Relaxed structures from a DFT study of In on Al's site near the interface of amorphous Al2O3 on amorphous InGa3Zn2O8

They can include metastable forms and reference structures, such as a clean host or a free molecule. Learned potentials proposed many of the starting structures, and made any amorphous part.

A periodic cell (Al51Ga30In11O158Zn20, charge +1, net moment 1 μB), relaxed in r2SCAN:
270
Lattice="11 0 0 0 11 0 0 0 25.3497" pbc="T T T"
O 8.152 9.71 0.092
Ga 8.33 3.833 0.192
In 6.699 8.308 0.167
O 0.365 9.897 0.282
In 2.415 3.766 0.429
O 5.231 6.855 0.414
Zn 3.629 0.647 0.676
Zn 7.893 0.596 0.873
Ga 9.696 9.145 0.934
Ga 5.356 4.997 0.972
Ga 3.267 7.119 1.022
O 5.76 3.12 1.218
O 8.909 5.348 1.215
O 1.439 7.678 1.249
In 10.916 6.142 1.275
O 3.508 5.267 1.379
O 8.884 2.704 1.603
O 2.981 2.219 1.7
Zn 10.835 2.819 1.733
O 3.336 10.088 1.739
O 0.352 0.968 1.767
Zn 1.501 9.654 1.905
O 6.369 0.345 2.127
O 9.074 10.535 2.25
O 9.771 7.795 2.348
O 0.644 4.415 2.377
O 7 8.072 2.46
Ga 6.026 2.042 2.647
O 5.96 5.515 2.735
Zn 8.202 6.431 2.7
O 3.885 7.736 2.729
Ga 10.393 0.345 3.246
Zn 8.586 3.749 3.2
Ga 5.559 7.271 3.333
In 7.326 9.988 3.416
Ga 2.829 1.972 3.48
Ga 3.87 9.834 3.455
O 0.452 9.771 3.622
O 7.299 2.446 3.925
O 4.651 2.517 3.871
Zn 4.739 4.565 3.892
O 0.903 6.679 3.865
Ga 10.683 8.045 3.962
Ga 1.245 4.769 4.085
O 2.908 0.306 4.171
O 8.592 5.312 4.254
Zn 2.727 7.12 4.298
O 5.483 9.636 4.314
O 10.053 1.789 4.361
O 1.787 2.942 4.588
O 3.099 5.232 4.697
O 8.614 10.632 4.949
O 3.041 8.855 5.021
Ga 8.305 1.5 5.201
O 5.352 7.187 5.165
Zn 1.675 10.276 5.18
Ga 5.468 2.444 5.587
O 5.877 4.252 5.593
O 9.973 7.969 5.62
O 0.496 4.676 5.825
Zn 10.663 2.901 5.921
Ga 4.714 8.801 5.981
O 6.632 1.123 6.086
In 7.772 5.006 6.203
Zn 4.778 5.841 6.395
O 8.714 2.863 6.491
In 2.416 3.853 6.554
Zn 10.735 6.317 6.602
O 4.027 2.43 6.746
In 9.098 9.541 6.709
O 0.57 10.259 6.694
O 4.545 10.423 6.944
O 7.048 9.135 7.177
O 1.341 7.042 7.44
Ga 6.312 10.807 7.395
O 0.94 2.453 7.458
O 9.176 5.711 7.475
O 6.295 5.987 7.643
O 3.624 5.089 7.741
Zn 1.467 0.579 7.776
O 4.229 8.021 7.756
Ga 0.854 8.722 7.798
O 8.821 0.231 8.08
Ga 4.424 1.915 8.459
In 8.028 2.221 8.482
O 10.108 8.827 8.472
Ga 3.856 9.778 8.63
O 6.114 1.175 8.688
Zn 2.883 6.699 8.702
In 6.175 7.803 8.784
O 3.138 0.71 8.871
Ga 5.445 4.822 8.95
O 2.039 9.495 8.918
O 7.122 3.995 9.11
Ga 0.369 2.74 9.239
Zn 8.769 5.134 9.257
O 9.643 3.214 9.525
O 5.491 9.713 9.583
O 0.253 0.859 9.692
O 4.492 3.293 9.662
O 1.624 3.968 9.804
Ga 9.581 10.934 9.788
Ga 9.506 7.907 9.941
O 4.855 6.299 9.956
O 7.787 7.3 9.971
O 10.083 6.228 10.348
Zn 1.921 0.042 10.371
Zn 6.282 0.24 10.562
O 8.197 1.002 10.556
O 2.123 6.946 10.609
Ga 3.08 3.358 10.828
O 9.804 9.481 10.989
In 0.77 5.421 11.166
O 3.013 9.818 11.33
O 2.437 1.765 11.507
In 9.13 2.591 11.661
Zn 7.846 6.312 11.746
Ga 4.441 6.376 11.762
Ga 2.208 8.306 11.894
O 5.311 1.045 12.041
O 10.996 3.531 11.982
O 3.526 4.688 12.04
O 8.231 4.471 12.147
O 6.086 6.92 12.398
Zn 3.68 0.18 12.535
O 10.292 1.088 12.816
Ga 1.072 1.576 12.798
Ga 9.866 9.118 12.851
O 3.5 7.477 12.971
O 8.514 7.849 12.952
O 0.644 8.341 12.991
O 0.633 5.656 13.281
Ga 6.183 1.887 13.388
O 1.966 0.088 13.494
Ga 6.754 8.258 13.529
O 8.03 2.128 13.612
O 5.992 3.7 13.65
Al 0.079 4.064 13.707
Al 7.833 4.102 13.833
Zn 4.112 4.155 13.769
O 6.587 10.056 13.755
O 1.312 2.857 14.065
Al 0.72 7.071 14.275
O 9.734 10.037 14.437
Ga 9.461 0.954 14.583
O 9.558 4.034 14.596
O 7.52 5.622 14.787
Al 3.762 7.514 14.808
O 4.229 5.723 15.015
O 5.53 1.381 15.098
O 5.789 7.635 15.077
O 3.388 9.32 15.07
Al 2.024 10.494 15.127
O 2.114 6.81 15.265
O 10.359 7.299 15.336
Al 6.503 10.868 15.292
O 3.32 3.447 15.501
Al 5.902 5.809 15.619
Al 8.796 6.513 15.732
Al 1.492 2.525 15.84
O 8.094 0.389 15.903
O 10.572 1.911 15.89
Al 2.577 5.149 15.883
O 2.336 0.968 16.036
Al 9.983 9.015 15.953
O 0.716 9.676 16.038
O 0.883 4.296 16.093
O 8.296 8.238 16.077
Al 4.83 2.717 16.155
Al 9.891 3.587 16.393
O 5.869 4.142 16.47
O 5.776 9.838 16.497
Al 6.621 8.243 16.719
Al 4.109 9.393 16.703
O 8.172 2.889 16.949
O 9.054 5.2 16.933
O 4.128 7.684 17.009
O 6.746 6.4 17.17
Al 7.386 4.433 17.362
Al 8.071 1.229 17.469
O 2.72 5.336 17.626
O 4.4 1.97 17.653
O 2.981 10.217 17.659
O 1.638 2.548 17.799
Al 1.219 9.642 17.767
Al 2.775 1.045 17.914
O 10.273 9.133 18.101
O 10.399 3.474 18.22
Al 1.277 4.359 18.247
Al 2.973 7.011 18.156
O 1.499 7.977 18.224
O 6.633 0.655 18.323
O 6.936 8.584 18.442
O 9.448 0.817 18.505
O 0.994 0.214 18.601
Al 0.019 1.814 18.563
O 0.219 5.751 18.588
Al 9.562 5.079 18.946
Al 7.345 6.879 18.912
Al 10.851 7.458 18.938
O 7.598 4.806 19.085
O 9.089 6.892 19.073
Al 5.228 1.607 19.204
Al 6.484 10.116 19.355
Al 9.532 10.24 19.362
O 3.5 0.969 19.668
O 4.872 9.376 19.74
O 3.557 6.85 19.798
O 1.987 4.257 20.041
O 6.016 2.983 20.137
O 6.072 6.495 20.097
O 0.568 1.897 20.275
O 8.03 10.035 20.259
Al 1.086 0.147 20.486
Al 6.26 4.759 20.524
O 5.827 0.525 20.616
O 2.23 9.744 20.612
O 9.864 4.728 20.675
O 0.282 7.529 20.662
Al 5.006 7.85 20.699
Al 3.888 10.525 20.677
Al 3.014 5.518 20.797
O 10.531 10.33 20.782
Al 1.4 3.063 21.23
Al 6.638 1.887 21.474
O 4.467 4.717 21.467
Al 0.121 5.861 21.507
Al 1.825 8.148 21.539
O 6.316 8.514 21.797
O 1.87 6.247 21.917
Al 7.677 9.54 21.935
O 8.326 2.356 21.981
O 3.683 8.139 21.962
Al 8.969 4.225 22.146
O 7.276 4.919 22.055
O 1.118 0.389 22.286
O 2.778 2.491 22.27
O 0.483 3.973 22.396
O 4.016 10.956 22.473
Al 10.722 10.172 22.593
Al 4.199 3.458 22.692
O 9.194 9.051 22.725
O 5.688 2.514 22.841
O 9.899 6.061 22.77
O 7.179 0.084 22.871
Al 2.585 0.851 23.038
O 0.899 8.817 23.045
Al 8.51 1.302 23.434
Al 6.724 5.762 23.52
Al 5.455 10.835 23.55
O 5.075 6.395 23.563
Al 9.34 7.481 23.567
Al 4.258 7.98 23.588
O 10.05 0.491 23.881
O 9.316 3.834 23.946
Al 0.073 4.012 24.067
O 7.731 7.043 24.15
O 5.296 9.243 24.284
O 4.106 3.59 24.465
O 2.175 0.627 24.703
Al 5.769 2.614 24.739
O 2.872 7.888 24.669
O 7.6 1.968 24.822
O 6.652 4.515 24.832
Al 1.105 8.343 24.778
O 5.133 0.939 24.871
O 0.956 5.177 25.033
O 10.346 7.696 25.026
O 0.521 2.624 25.112
Al 0.467 0.764 25.226

A periodic cell (Al51Ga30In11O158Zn20, charge +1, net moment 1 μB), relaxed in r2SCAN:
270
Lattice="11 0 0 0 11 0 0 0 25.3497" pbc="T T T"
Ga 8.312 3.947 0.141
In 6.731 8.237 0.14
O 8.132 9.7 0.102
In 2.412 3.799 0.325
O 0.397 9.98 0.286
O 5.214 6.879 0.351
Zn 3.628 0.717 0.693
Zn 7.814 0.583 0.832
Ga 5.361 5.071 0.948
Ga 9.713 9.225 0.945
Ga 3.322 7.142 1.015
O 8.894 5.5 1.095
O 5.771 3.184 1.175
In 10.943 6.236 1.343
O 1.494 7.757 1.267
O 3.504 5.274 1.359
O 8.85 2.85 1.569
Zn 10.807 2.948 1.621
O 0.33 1.095 1.725
O 2.97 2.299 1.675
O 3.357 10.141 1.729
Zn 1.521 9.711 1.907
O 6.346 0.4 2.135
O 9.065 10.624 2.223
O 9.776 7.878 2.382
O 0.513 4.499 2.453
O 7.013 8.105 2.468
Ga 6.039 2.118 2.62
O 5.965 5.544 2.727
Zn 8.22 6.465 2.681
O 3.901 7.779 2.73
Ga 10.398 0.448 3.196
Zn 8.611 3.787 3.22
Ga 5.572 7.297 3.322
Ga 3.887 9.891 3.448
In 7.324 10.027 3.399
Ga 2.821 2.039 3.453
O 0.444 9.869 3.608
O 4.648 2.572 3.842
O 7.295 2.495 3.92
Zn 4.709 4.615 3.861
O 0.897 6.752 3.878
Ga 10.693 8.135 3.981
O 2.911 0.37 4.145
Ga 1.224 4.828 4.108
O 8.597 5.362 4.248
Zn 2.731 7.175 4.269
O 5.488 9.695 4.325
O 10.031 1.847 4.353
O 1.786 2.994 4.582
O 3.086 5.287 4.699
O 8.59 10.67 4.947
O 3.035 8.913 5.006
Ga 8.292 1.537 5.193
O 5.353 7.227 5.158
Zn 1.68 10.349 5.164
Ga 5.456 2.491 5.562
O 5.858 4.297 5.577
O 9.996 8.029 5.643
O 0.49 4.713 5.848
Zn 10.648 2.941 5.922
Ga 4.701 8.832 5.966
O 6.619 1.175 6.084
In 7.753 5.043 6.189
Zn 4.76 5.881 6.382
O 8.7 2.903 6.485
In 2.413 3.875 6.551
Zn 10.723 6.354 6.607
O 4.024 2.45 6.737
In 9.088 9.586 6.704
O 0.591 10.296 6.692
O 4.532 10.446 6.947
O 7.047 9.17 7.192
Ga 6.301 10.838 7.362
O 0.929 2.477 7.453
O 9.152 5.759 7.466
O 1.319 7.069 7.463
O 6.28 6.009 7.637
O 3.62 5.109 7.739
O 4.223 8.036 7.74
Zn 1.481 0.615 7.768
Ga 0.849 8.759 7.791
O 8.837 0.273 8.057
Ga 4.423 1.921 8.447
In 8.016 2.235 8.47
O 10.102 8.89 8.489
Ga 3.854 9.784 8.629
O 6.109 1.171 8.69
Zn 2.871 6.719 8.703
In 6.168 7.818 8.782
O 3.132 0.725 8.876
Ga 5.422 4.834 8.931
O 2.043 9.492 8.932
O 7.103 4.006 9.096
Ga 0.356 2.739 9.238
Zn 8.752 5.138 9.236
O 9.629 3.22 9.52
O 5.464 9.701 9.61
O 0.252 0.861 9.693
O 4.483 3.296 9.655
O 1.623 3.952 9.81
Ga 9.589 10.916 9.76
Ga 9.501 7.908 9.927
O 4.841 6.305 9.954
O 7.78 7.307 9.971
O 10.068 6.224 10.341
Zn 1.916 0.031 10.372
O 8.2 0.978 10.547
Zn 6.279 0.228 10.559
O 2.106 6.931 10.609
Ga 3.079 3.338 10.832
O 9.807 9.472 10.99
In 0.755 5.406 11.152
O 2.991 9.807 11.352
O 2.443 1.747 11.532
In 9.124 2.558 11.654
Zn 7.86 6.284 11.734
Ga 4.451 6.342 11.762
Ga 2.208 8.281 11.896
O 10.996 3.496 11.964
O 5.311 1.019 12.055
O 3.537 4.659 12.051
O 8.243 4.443 12.158
O 6.096 6.872 12.403
Zn 3.674 0.161 12.548
O 10.295 1.079 12.835
Ga 1.078 1.553 12.82
Ga 9.868 9.085 12.835
O 3.503 7.442 12.968
O 8.518 7.816 12.951
O 0.647 8.306 13
O 0.62 5.617 13.27
Ga 6.18 1.858 13.403
O 1.962 0.067 13.525
Ga 6.756 8.217 13.527
O 8.027 2.097 13.622
O 5.993 3.67 13.662
Al 0.058 4.025 13.678
Zn 4.11 4.115 13.783
Al 7.836 4.066 13.84
O 6.585 10.014 13.761
O 1.295 2.842 14.094
Al 0.721 7.024 14.269
O 9.746 10.005 14.42
Ga 9.46 0.927 14.589
O 9.566 3.995 14.609
O 7.521 5.578 14.802
Al 3.757 7.462 14.797
O 4.23 5.678 15.033
O 5.531 1.345 15.117
O 5.789 7.589 15.079
O 3.361 9.26 15.078
Al 2.002 10.446 15.15
O 2.112 6.753 15.262
O 10.357 7.249 15.325
Al 6.501 10.828 15.295
O 3.317 3.401 15.525
Al 5.904 5.763 15.634
Al 8.798 6.464 15.745
O 8.099 0.337 15.902
O 10.574 1.869 15.916
Al 1.491 2.479 15.868
Al 2.585 5.107 15.911
Al 9.981 8.966 15.905
O 2.328 0.912 16.065
O 8.305 8.199 16.081
O 0.695 9.624 16.076
Al 4.822 2.667 16.19
O 0.891 4.252 16.175
Al 9.894 3.547 16.413
O 5.867 4.096 16.494
O 5.761 9.793 16.487
Al 6.619 8.205 16.714
Al 4.098 9.339 16.695
O 8.175 2.83 16.95
O 9.056 5.153 16.942
O 4.147 7.639 17.036
O 6.755 6.362 17.179
Al 7.399 4.374 17.366
Al 8.072 1.169 17.474
O 4.387 1.903 17.683
O 2.732 5.301 17.654
O 2.976 10.139 17.68
O 1.635 2.491 17.83
Al 1.204 9.571 17.816
Al 2.768 0.97 17.947
Al 1.264 4.318 18.235
Al 3.001 6.97 18.191
O 10.308 9.072 18.198
O 6.634 0.569 18.314
O 10.376 3.427 18.26
O 1.511 7.903 18.266
O 6.954 8.556 18.429
O 9.44 0.76 18.526
O 0.993 0.174 18.614
Al 0.014 1.77 18.575
O 0.204 5.696 18.636
Al 7.346 6.855 18.909
Al 9.553 5.032 19.006
Al 10.853 7.401 18.997
O 7.611 4.728 19.089
O 9.081 6.839 19.11
Al 5.228 1.495 19.219
Al 6.501 10.053 19.375
Al 9.546 10.192 19.397
O 3.537 0.811 19.696
O 3.595 6.789 19.836
O 4.951 9.239 19.875
O 1.964 4.214 20.026
O 6.045 2.886 20.103
O 6.11 6.442 20.107
O 0.55 1.863 20.295
O 8.043 9.94 20.291
Al 1.075 0.119 20.495
Al 6.248 4.679 20.479
O 5.898 0.434 20.619
O 2.149 9.672 20.565
O 0.265 7.455 20.729
O 9.833 4.731 20.779
Al 3.023 5.431 20.773
Al 4.968 7.656 20.837
Al 3.831 10.331 20.756
O 10.509 10.338 20.834
Al 1.415 3.023 21.228
O 4.474 4.577 21.343
Al 6.64 1.809 21.447
Al 0.202 5.785 21.578
Al 1.812 8.119 21.577
O 6.363 8.537 21.762
O 8.341 2.232 21.928
O 1.971 6.241 21.916
O 7.279 4.81 21.995
O 3.647 8.327 21.969
Al 7.782 9.574 21.997
Al 8.866 3.99 22.07
O 2.805 2.441 22.212
O 1.159 0.351 22.291
O 0.605 4.01 22.394
O 4.034 10.958 22.491
Al 4.226 3.389 22.62
Al 10.763 10.174 22.635
O 5.714 2.453 22.816
O 9.254 9.023 22.769
O 7.208 0.051 22.911
O 5.277 6.635 22.881
Al 2.61 0.856 23.04
O 10.265 6.051 23.053
O 0.915 8.813 23.079
Al 6.712 5.789 23.38
Al 8.522 1.29 23.463
Al 9.447 7.458 23.629
Al 4.289 7.937 23.57
Al 5.458 10.843 23.58
O 10.07 0.509 23.878
O 9.273 3.827 23.852
Al 0.001 4.324 23.994
O 7.781 7.031 24.026
O 5.356 9.218 24.225
O 4.114 3.613 24.378
O 2.895 7.848 24.642
O 2.181 0.75 24.707
Al 5.776 2.649 24.715
O 6.617 4.569 24.738
O 7.598 1.984 24.809
Al 1.143 8.373 24.816
O 5.143 0.962 24.886
O 0.478 2.774 25.04
O 0.982 5.285 25.101
O 10.366 7.781 25.108
Al 0.467 0.88 25.208

A periodic cell (Al51Ga30In11O158Zn20, charge +2), relaxed in r2SCAN:
270
Lattice="11 0 0 0 11 0 0 0 25.3497" pbc="T T T"
O 8.141 9.693 0.102
Ga 8.328 3.861 0.167
In 6.704 8.268 0.171
O 0.382 9.919 0.292
In 2.429 3.784 0.404
O 5.228 6.902 0.543
Zn 3.628 0.657 0.69
Zn 7.867 0.582 0.864
Ga 9.703 9.167 0.944
Ga 5.376 5.037 0.98
Ga 3.308 7.133 1.051
O 5.753 3.136 1.208
O 8.909 5.39 1.17
In 10.927 6.168 1.276
O 1.467 7.696 1.264
O 3.515 5.26 1.402
O 8.887 2.744 1.58
O 2.972 2.236 1.692
Zn 10.841 2.862 1.705
O 3.354 10.091 1.748
O 0.35 1.009 1.759
Zn 1.516 9.658 1.916
O 6.365 0.355 2.132
O 9.075 10.555 2.246
O 0.613 4.454 2.404
O 9.79 7.809 2.361
O 7.024 8.073 2.511
Ga 6.028 2.059 2.639
Zn 8.226 6.441 2.699
O 5.978 5.492 2.77
O 3.875 7.754 2.792
Ga 10.399 0.37 3.23
Zn 8.593 3.751 3.189
Ga 5.565 7.251 3.32
In 7.324 9.995 3.421
Ga 2.819 1.988 3.471
Ga 3.875 9.845 3.474
O 0.453 9.795 3.624
O 4.646 2.519 3.868
O 7.299 2.457 3.923
Zn 4.71 4.555 3.872
O 0.92 6.705 3.911
Ga 10.693 8.069 3.971
Ga 1.235 4.803 4.103
O 2.889 0.325 4.163
O 8.625 5.31 4.243
O 5.484 9.702 4.35
O 10.053 1.8 4.36
Zn 2.734 7.152 4.351
O 1.797 2.984 4.583
O 3.124 5.261 4.767
O 8.604 10.645 4.956
O 3.049 8.89 5.066
Ga 8.305 1.513 5.198
O 5.378 7.222 5.172
Zn 1.669 10.299 5.186
Ga 5.459 2.449 5.585
O 5.864 4.259 5.592
O 9.989 7.985 5.634
Zn 10.673 2.903 5.91
O 0.496 4.691 5.851
Ga 4.742 8.841 5.991
O 6.644 1.161 6.118
In 7.769 4.987 6.163
Zn 4.763 5.862 6.351
O 8.723 2.887 6.482
In 2.419 3.862 6.567
Zn 10.728 6.33 6.606
In 9.091 9.549 6.704
O 0.57 10.277 6.705
O 4.021 2.44 6.752
O 4.564 10.451 6.978
O 7.044 9.139 7.189
Ga 6.338 10.825 7.414
O 0.937 2.465 7.456
O 9.136 5.751 7.455
O 1.328 7.05 7.463
O 6.276 6.001 7.61
O 3.655 5.114 7.742
Zn 1.473 0.598 7.773
O 4.24 8.034 7.759
Ga 0.85 8.741 7.801
O 8.789 0.24 8.069
Ga 4.422 1.906 8.459
In 8.018 2.237 8.464
O 10.102 8.862 8.483
Ga 3.863 9.788 8.647
O 6.114 1.186 8.713
Zn 2.893 6.741 8.701
In 6.178 7.813 8.796
O 3.128 0.715 8.883
Ga 5.395 4.83 8.922
O 2.047 9.482 8.932
O 7.101 4.038 9.044
Ga 0.352 2.748 9.236
Zn 8.763 5.162 9.251
O 9.622 3.234 9.509
O 5.493 9.709 9.612
O 0.236 0.866 9.686
O 4.485 3.293 9.658
O 1.627 3.965 9.79
Ga 9.569 10.929 9.769
O 4.861 6.309 9.946
O 7.803 7.246 9.949
Ga 9.511 7.907 9.939
O 10.129 6.235 10.3
Zn 1.902 0.042 10.371
Zn 6.283 0.243 10.576
O 8.197 1.005 10.551
O 2.178 6.942 10.63
Ga 3.075 3.349 10.826
O 9.779 9.481 10.988
In 0.795 5.427 11.15
O 3.004 9.832 11.338
O 2.428 1.765 11.516
In 9.123 2.582 11.653
Zn 7.809 6.304 11.749
Ga 4.4 6.387 11.744
Ga 2.208 8.322 11.906
O 5.303 1.053 12.046
O 10.99 3.529 11.951
O 3.51 4.687 12.034
O 8.227 4.47 12.143
O 6.056 6.928 12.383
Zn 3.671 0.192 12.539
O 10.286 1.101 12.826
Ga 1.067 1.58 12.809
Ga 9.849 9.107 12.841
O 8.495 7.838 12.947
O 3.486 7.479 12.987
O 0.634 8.337 12.984
O 0.63 5.649 13.264
Ga 6.176 1.887 13.393
O 1.955 0.092 13.502
Ga 6.733 8.257 13.519
O 8.024 2.133 13.616
O 5.986 3.701 13.651
Al 0.053 4.061 13.665
Al 7.827 4.094 13.832
Zn 4.107 4.16 13.762
O 6.581 10.054 13.755
O 1.285 2.874 14.076
Al 0.722 7.06 14.26
O 9.729 10.032 14.424
Ga 9.454 0.954 14.583
O 9.56 4.042 14.597
O 7.515 5.611 14.79
Al 3.753 7.508 14.819
O 4.223 5.716 15.021
O 5.527 1.375 15.102
O 5.792 7.626 15.079
O 3.377 9.318 15.07
Al 2.01 10.486 15.129
O 2.103 6.795 15.268
O 10.358 7.288 15.317
Al 6.501 10.863 15.292
O 3.309 3.438 15.5
Al 5.898 5.8 15.62
Al 8.801 6.497 15.719
Al 1.477 2.514 15.846
O 8.094 0.381 15.902
O 10.566 1.908 15.898
Al 2.58 5.139 15.888
Al 9.978 9.002 15.922
O 2.324 0.956 16.042
O 0.702 9.664 16.049
O 8.304 8.222 16.085
Al 4.823 2.71 16.153
O 0.882 4.288 16.159
Al 9.887 3.584 16.397
O 5.864 4.133 16.471
O 5.778 9.828 16.499
Al 6.626 8.232 16.717
Al 4.108 9.394 16.694
O 8.172 2.882 16.949
O 9.057 5.2 16.939
O 4.118 7.682 16.991
O 6.739 6.389 17.178
Al 7.385 4.426 17.355
Al 8.07 1.22 17.47
O 4.395 1.954 17.648
O 2.719 5.333 17.633
O 2.976 10.201 17.665
O 1.628 2.524 17.811
Al 1.209 9.628 17.778
Al 2.771 1.033 17.918
Al 2.975 7.01 18.143
O 10.277 9.111 18.134
O 10.386 3.467 18.239
Al 1.262 4.341 18.211
O 1.493 7.96 18.242
O 6.636 0.632 18.326
O 6.942 8.567 18.447
O 9.446 0.808 18.51
O 0.986 0.198 18.613
Al 0.016 1.804 18.572
O 0.21 5.735 18.631
Al 7.336 6.859 18.916
Al 10.837 7.451 18.937
Al 9.545 5.047 18.983
O 7.598 4.789 19.083
O 9.087 6.872 19.112
Al 5.229 1.583 19.192
Al 6.486 10.092 19.359
Al 9.542 10.237 19.37
O 3.498 0.953 19.665
O 4.87 9.341 19.742
O 3.583 6.838 19.778
O 1.962 4.245 20.014
O 6.048 2.93 20.125
O 6.076 6.471 20.11
O 0.553 1.885 20.29
O 8.037 10.037 20.265
Al 1.089 0.138 20.492
Al 6.245 4.718 20.516
O 5.802 0.477 20.61
O 2.236 9.736 20.61
O 9.838 4.7 20.725
Al 3.031 5.48 20.728
O 0.282 7.489 20.679
Al 4.988 7.806 20.703
Al 3.905 10.518 20.685
O 10.543 10.296 20.792
Al 1.421 3.045 21.221
O 4.45 4.626 21.363
Al 6.622 1.826 21.478
Al 0.132 5.786 21.561
Al 1.845 8.177 21.564
O 6.336 8.54 21.728
O 1.9 6.277 21.833
Al 7.706 9.556 21.947
O 8.322 2.291 21.96
O 7.272 4.867 22.034
O 3.684 8.164 21.964
Al 8.891 4.088 22.114
O 2.791 2.466 22.247
O 1.124 0.379 22.29
O 0.576 4.024 22.39
O 4.016 10.947 22.479
Al 10.732 10.174 22.615
Al 4.207 3.443 22.668
O 9.207 9.053 22.737
O 5.692 2.496 22.834
O 7.168 0.08 22.867
O 10.015 6.085 22.862
Al 2.591 0.847 23.044
O 0.913 8.815 23.055
O 5.114 6.384 23.327
Al 8.507 1.284 23.453
Al 6.707 5.765 23.475
Al 9.362 7.486 23.596
Al 4.283 7.887 23.59
Al 5.443 10.811 23.565
O 10.053 0.488 23.884
O 9.313 3.802 23.895
Al 0.065 4.069 24.045
O 7.736 7.04 24.11
O 5.332 9.19 24.225
O 4.101 3.583 24.436
O 2.18 0.648 24.708
Al 5.76 2.616 24.738
O 2.886 7.85 24.665
O 7.593 1.966 24.82
O 6.648 4.531 24.816
Al 1.13 8.348 24.799
O 5.134 0.927 24.878
O 0.964 5.201 25.039
O 0.518 2.658 25.085
O 10.357 7.728 25.055
Al 0.474 0.79 25.233
